DFT results

At the PBEsol level, Zr3NiSi4 (Pm) shows a ΔEf of -0.71 eV/atom.
At the r2SCAN level, Zr2TaNb2N5 (Imm2) shows a ΔEf of -1.46 eV/atom.